ωB97M-V/SMD//B3LYP-D4 gives the aqueous cleavage of the B-O bond of B(OH)2-OSi(OH)3 (a cluster model of borosilicate glass) by HF2⁻ with NH4⁺ (3 extra explicit H2O, [preassociated etchant] = 1 M, associative mechanism) (remark: this method missed its lab check) a largest free energy barrier at 25 °C measured from the reactants or any preceding minimum of 39.7 kJ mol⁻¹ and a log10 of the reaction rate per bond in 1/s from the Eyring equation at 25 °C with the preassociated etchant complex at 1 M of 5.8.
DFT (PBEsol) gives Ti54C36N10 as a non-crystalline solid (prepared by the melt-quenching technique) (remark: some light atoms bonded to each other; a learned potential made the glass) a typical distance from N to the nearest atom of the same element of 3.01 Å, a typical interatomic distance from nitrogen to the closest carbon of 2.77 Å, a typical interatomic distance from nitrogen to the closest titanium of 1.97 Å, a typical distance from C to the nearest atom of the same element of 2.76 Å, a typical interatomic distance from carbon to the closest titanium of 2.06 Å and a typical distance from Ti to the nearest atom of the same element of 2.73 Å.
RPBE//rev-vdW-DF2 gives Rh(c-CH2CH2CHCHCH2CHCHCH)* → Rh* + c-CH2CH2CHCHCH2CHCHCH* on Rh(111) (remark: this method puts whole depositions too far uphill) a ΔEr (each adsorbed species calculated separately) of 1.02 eV.
HSE06 hybrid DFT predicts that a vacancy of Zn next to a vacancy of Zn in InGaZnO4 (P2/m) (with its cations ordered, in its lowest form at each charge) (remark: the pair may not be bound; an unsure charge correction; not checked against measurements) has a pressure coefficient of ε(-1/-3) − EV of -3 meV/GPa and a pressure coefficient of the depth of the (-1/-3) charge transition level below the conduction band edge of 26 meV/GPa.